Computed values

With RPBE, we obtain for Re at the coincidence interface of Cu(111) with Si-terminated 3C-SiC(111) (one solute atom per 0.72 nm², matched at 13:9 surface cells, rotated by 13.9°, SiC strained by -1.4% and -1.4%) (remark: the same calculation in r2SCAN missed its lab check; an idealized interface, with no sites tried inside the SiC; the conductor would break within itself first; includes a transfer of charge that parted faces wouldn't have) a Rice-Wang change in the work of separation per solute atom (negative if embrittling) (solute on the SiC fracture surface) of 0.84 eV.
Calculations on Cr solute at the Σ13 (510)/[001] symmetrical tilt grain boundary of bcc Mo (Γ = 1/0.76 atoms/nm²) with r²SCAN (remark: only its sign was checked against measurements) yield a Rice-Wang change in the work of separation per solute atom (negative if embrittling) (solute left where the cleavage finds it) of -0.38 eV and a change in the work of separation per area (solute left where the cleavage finds it) of -0.08 J/m².
Calculations on Ru substituting for Al at the coincidence interface of NiAl(110) with Ru(0001) (one solute atom per 0.93 nm², matched at 8:15 surface cells, rotated by 30°, Ru strained by -0.2% and -2.2%) with r²SCAN (remark: this method missed its lab check; an idealized interface, with no sites tried inside the Ru; the conductor would break within itself first) yield a Rice-Wang change in the work of separation per solute atom (negative if embrittling) (solute on the NiAl fracture surface) of 0.18 eV and a change in the work of separation per area (solute on the NiAl fracture surface) of 0.03 J/m².
Calculations on S segregant at the N-terminated Mo(110)/WC-type TaN(0001) coincidence interface (interfacial solute density of one atom per 1.05 nm², 15:14 surface cells in coincidence at 0.4°, TaN side strained by 1.4% and -0.7%) with RPBE (remark: the same calculation in r2SCAN missed its lab check; an idealized interface, with no sites tried inside the TaN; the fracture surfaces are metastable) yield a Rice-Wang change in the work of separation per solute atom (negative if embrittling) (solute on the Mo fracture surface) of -3.81 eV.
Calculations on interstitial C at the metastable form of the coincidence interface of NiAl(110) with N-terminated wurtzite AlN(000-1) (interfacial solute density of one atom per 0.93 nm², 8:11 surface cells in coincidence at 12.4°, AlN side strained by 3.7% and -2.7%) with PBEsol (remark: the same calculation in r2SCAN missed its lab check; an idealized interface, with no sites tried inside the AlN; the clean interface may be only metastable; the fracture surfaces are metastable; the conductor would break within itself first) yield a Rice-Wang change in the work of separation per solute atom (negative if embrittling) (solute on the NiAl fracture surface) of -0.48 eV.
With RPBE, we obtain for Mn replacing Mo at the coincidence heterointerface of the tetragonal polymorph of MoSi2, (110) face, and the Ta-terminated (0001) face of WC-prototype TaN (interfacial solute density of one atom per 0.71 nm², 4:9 surface cells in coincidence at 0.1°, TaN side strained by 2.8% and 2.5%) (remark: the same calculation in r2SCAN missed its lab check; an idealized interface, with no sites tried inside the TaN; the conductor would break within itself first) a Rice-Wang change in the work of separation per solute atom (negative if embrittling) (solute on the MoSi2 fracture surface) of -0.15 eV.
Calculations on Zr at the (11-23)[1-100] symmetric tilt grain boundary in hcp Ru (one solute atom per 0.83 nm²) with RPBE (remark: only its sign in r2SCAN was checked against measurements) yield a Rice-Wang change in the work of separation per solute atom (negative if embrittling) (solute left where the cleavage finds it) of -0.08 eV.
Calculations on the Ni_Al substitutional defect at the (112) symmetric [1-10]-tilt grain boundary in θ-CuAl2 (Γ = 1/0.83 atoms/nm²) with r²SCAN (remark: not checked against measurements; the fracture surfaces are metastable) yield a Rice-Wang change in the work of separation per solute atom (negative if embrittling) (solute left where the cleavage finds it) of 0.50 eV, a change in the work of separation per area (solute left where the cleavage finds it) of 0.10 J/m² and a free-surface segregation energy from a substitutional site in bulk CuAl2 (negative if bound) (solute left where the cleavage finds it) of -0.56 eV.
Calculations on Ga at the coincidence interface of Mo(110) with β-Si3N4(0001) (one solute atom per 1.05 nm², matched at 15:2 surface cells, rotated by 19.5°, Si3N4 strained by 3.6% and 1.5%) with r²SCAN (remark: this method missed its lab check; an idealized interface, with no sites tried inside the Si3N4; the fracture surfaces are metastable; may not be fully relaxed) yield a Rice-Wang change in the work of separation per solute atom (negative if embrittling) (solute on the Mo fracture surface) of -0.70 eV and a change in the work of separation per area (solute on the Mo fracture surface) of -0.11 J/m².
With r²SCAN, we obtain for Al at the Rh(111)/Ti(0001) coincidence interface (one solute per 1.00 nm² of interface, lattice-matched at 16:13 surface cells with a 13.9° twist, mismatch strain of 1.6% and 1.6% taken up by Ti) (remark: this method missed its lab check; an idealized interface, with no sites tried inside the Ti; the conductor would break within itself first) a Rice-Wang change in the work of separation per solute atom (negative if embrittling) (solute on the Ti fracture surface) of 2.05 eV and a change in the work of separation per area (solute on the Ti fracture surface) of 0.33 J/m².
Calculations on Sn at the Mo(110)/bcc Ta(110) coincidence interface (one solute per 0.63 nm² of interface, lattice-matched at 9:8 surface cells with a 19.5° twist, mismatch strain of 1.1% and 1.1% taken up by Ta) with r²SCAN (remark: this method missed its lab check; an idealized interface, with no sites tried inside the Ta; an atom of the conductor has entered the other material) yield a Rice-Wang change in the work of separation per solute atom (negative if embrittling) (solute on the Mo fracture surface) of -2.77 eV and a change in the work of separation per area (solute on the Mo fracture surface) of -0.70 J/m².
Calculations on F at the coincidence interface of Cu(111) with Ta-terminated rock-salt TaN(111) (one solute atom per 0.72 nm², matched at 13:9 surface cells, rotated by 13.9°, TaN strained by -2.3% and -2.3%) with r²SCAN (remark: this method missed its lab check; an idealized interface, with no sites tried inside the TaN; the partner has distorted; the conductor would break within itself first) yield a Rice-Wang change in the work of separation per solute atom (negative if embrittling) (solute on the TaN fracture surface) of -2.89 eV and a change in the work of separation per area (solute on the TaN fracture surface) of -0.64 J/m².
With PBEsol, we obtain for interstitial C at the coincidence interface of Si-terminated CoSi2(111) with N-terminated wurtzite AlN(000-1) (one solute atom per 1.10 nm², matched at 9:13 surface cells, rotated by 13.9°, AlN strained by 0.7% and 0.7%) (remark: the same calculation in r2SCAN missed its lab check; an idealized interface, with no sites tried inside the AlN; it's nearly two separate defects in one place; on the faces it's nearly two separate defects; the conductor would break within itself first) a Rice-Wang change in the work of separation per solute atom (negative if embrittling) (solute on the CoSi2 fracture surface) of 0.43 eV.
Calculations on C54 TiSi2 with Zn substituted on Si sites at the (011) twin boundary (A = 1.13 nm² per solute, unit cell set with c > b > a) with RPBE (remark: not checked against measurements; the fracture surfaces are metastable) yield a Rice-Wang change in the work of separation per solute atom (negative if embrittling) (solute at its most stable site on either fracture surface) of -1.02 eV.
Calculations on an C interstitial located at the Sigma 5 (310)[001] symmetric tilt boundary in L12-ordered Al3Sc (Γ = 1/1.06 atoms/nm²) with RPBE (remark: not checked against measurements) yield a Rice-Wang change in the work of separation per solute atom (negative if embrittling) (solute left where the cleavage finds it) of -0.07 eV.
With r²SCAN, we obtain for an atom of titanium in place of silicon at the coincidence boundary between (0001)-oriented ruthenium and the Si-terminated (111) face of CoSi2 (one solute per 0.86 nm² of interface, lattice-matched at 7:13 surface cells with a 5.2° twist, mismatch strain of 2% and 2% taken up by Ru) (remark: this method missed its lab check; an idealized interface, with no sites tried inside the Ru; the conductor would break within itself first) a Rice-Wang change in the work of separation per solute atom (negative if embrittling) (solute on the CoSi2 fracture surface) of 0.22 eV and a change in the work of separation per area (solute on the CoSi2 fracture surface) of 0.04 J/m².
With PBEsol, we obtain for Ru replacing Mo at the (114)[1-10] STGB in C11b MoSi2 (Γ = 1/0.81 atoms/nm²) (remark: not checked against measurements; the fracture surfaces are metastable) a Rice-Wang change in the work of separation per solute atom (negative if embrittling) (solute at its most stable site on either fracture surface) of -0.66 eV.
Calculations on Ru at the Ir(111)/TiN(111) coincidence interface with N-terminated TiN (interfacial solute density of one atom per 1.02 nm², 16:13 surface cells in coincidence at 13.9°, TiN side strained by 0.8% and 0.8%) with r²SCAN (remark: this method missed its lab check; an idealized interface, with no sites tried inside the TiN) yield a Rice-Wang change in the work of separation per solute atom (negative if embrittling) (solute on the Ir fracture surface) of -1.11 eV and a change in the work of separation per area (solute on the Ir fracture surface) of -0.17 J/m².
Calculations on Si at the Σ13 (510)[001] STGB in fcc Cu (Γ = 1/0.98 atoms/nm²) with r²SCAN (remark: only its sign was checked against measurements) yield a Rice-Wang change in the work of separation per solute atom (negative if embrittling) (solute left where the cleavage finds it) of -0.08 eV and a change in the work of separation per area (solute left where the cleavage finds it) of -0.01 J/m².
With RPBE, we obtain for Co at the Ir(111)/β-Si3N4(0001) coincidence interface (interfacial solute density of one atom per 1.60 nm², 25:3 surface cells in coincidence at 30°, Si3N4 side strained by 3.2% and 3.2%) (remark: the same calculation in r2SCAN missed its lab check; an idealized interface, with no sites tried inside the Si3N4; the fracture surfaces are metastable) a Rice-Wang change in the work of separation per solute atom (negative if embrittling) (solute on the Ir fracture surface) of 0.14 eV.
With PBEsol, we obtain for aluminum segregated at the Ru(0001)∥N-terminated WC-type TaN(0001) coincidence interface (interfacial solute density of one atom per 1.01 nm², 16:13 surface cells in coincidence at 13.9°, TaN side strained by 2.2% and 2.2%) (remark: the same calculation in r2SCAN missed its lab check; an idealized interface, with no sites tried inside the TaN; the fracture surfaces are metastable) a Rice-Wang change in the work of separation per solute atom (negative if embrittling) (solute on the TaN fracture surface) of -0.23 eV.
Calculations on F at the coincidence interface of Ru(0001) with β-Si3N4(0001) (interfacial solute density of one atom per 1.58 nm², 25:3 surface cells in coincidence at 30°, Si3N4 side strained by 2.6% and 2.6%) with r²SCAN (remark: this method missed its lab check; an idealized interface, with no sites tried inside the Si3N4; the fracture surfaces are metastable; includes a transfer of charge that parted faces wouldn't have) yield a Rice-Wang change in the work of separation per solute atom (negative if embrittling) (solute on the Si3N4 fracture surface) of -2.25 eV and a change in the work of separation per area (solute on the Si3N4 fracture surface) of -0.23 J/m².
Calculations on interstitial O at the coincidence interface of C54 TiSi2(001) with bcc Ta(110) (area per solute atom 1.18 nm², surface unit cell ratio 6:15, rotation angle 10.7°, Ta strain 1.6% and 0.2%, axis convention a < b < c) with RPBE (remark: the same calculation in r2SCAN missed its lab check; an idealized interface, with no sites tried inside the Ta; the conductor would break within itself first) yield a Rice-Wang change in the work of separation per solute atom (negative if embrittling) (solute on the TiSi2 fracture surface) of -0.59 eV.
Calculations on interstitial F at the coincidence interface of tetragonal MoSi2(110) with two sheets of graphene (solute coverage of one atom per 0.71 nm², surface unit cells matched 4:13, relative rotation 13.9°, 2.1% and 1.8% strain on graphene) with rev-vdW-DF2 (remark: the same calculation in r2SCAN missed its lab check; an idealized interface, with no sites tried inside the graphene) yield a Rice-Wang change in the work of separation per solute atom (negative if embrittling) (solute on the MoSi2 fracture surface) of -0.67 eV.